Simulation summary

| formula | symmetry | method | calculated band gap E_g [eV] |
|---|---|---|---|
| BaAlGaSiSe6 | P1, no. 1 | PBEsol | 2.09 |
| Ta2NbGa2 | P4/mbm, no. 127 | HSE06 | 0.00 |
| MgVO3 | Cmcm, no. 63 | HISS | 5.41 |
| Nb5Fe | P4/mmm, no. 123 | HSEsol | 0.00 |